First-principles data

Q: What does DFT (r2SCAN) give for DyCu₄Al₈ [I4/mmm]?
A: The nearest neighbours (Cu–Al) is 2.54 Å, the nearest neighbours (Al–Al) is 2.65 Å and the nearest neighbours (Dy–Al) is 3.04 Å.

Task: estimate the r2SCAN+U result for spinel ZnCo₂O₄.
Answer: nearest neighbours (Co–O) 1.91 Å and nearest neighbours (Zn–O) 1.94 Å